Formula  Space group  Case  Functional  Result
C54 titanium disilicide  -  (0 0 1)-oriented surface, 6.4 Å thin film  PBEsol  average nearest-neighbour interatomic distance 2.529 angstrom; vertical distance between the film's topmost and bottommost nuclei 4.301 angstrom; shortest interatomic contact 2.512 angstrom
MoGeSi  Fdd2  (0 1 0)-oriented surface, 6.6 Å thin film  r2SCAN  average nearest-neighbour interatomic distance 2.520 angstrom; vertical distance between the film's topmost and bottommost nuclei 4.696 angstrom; shortest interatomic contact 2.452 angstrom
platinum(IV) sulfide (PtS2)  Pnnm  (0 0 1)-oriented surface, 3.7 Å thin film  PBEsol  average nearest-neighbour interatomic distance 2.141 angstrom; vertical distance between the film's topmost and bottommost nuclei 1.546 angstrom; shortest interatomic contact 2.109 angstrom
PdTa2S3Te2Se  -  2D slab  PBE  average nearest-neighbour interatomic distance 2.507 angstrom; vertical height h between the lowest and highest atoms 4.163 angstrom; lattice parameter a 3.346 angstrom; lattice constant b 18.95 angstrom; average bond length from Se to its 3 closest atoms 2.570 angstrom; average bond length from Te to its 3 closest atoms 2.858 angstrom